DFT results

1. LiScSi (space group F4̄3m): r²SCAN volume 20.6 A^3/atom
2. NaBF4 (space group I-4): DD-r2SCANH computed band gap 15.06 eV
3. CsRbB₁₁C (space group P4mm): r²SCAN volumetric mass density 3.75 g/cm^3, decomposition energy (negative if stable) 65 meV atom⁻¹, cohesive energy 5.50 eV per atom, DOS at the Fermi level 0.16 per eV per atom
4. SrPdInF (space group P4/nmm): r²SCAN volumetric mass density 6.31 g/cm^3, cohesive energy 4.20 eV per atom, DOS at the Fermi level 0.133 per eV per atom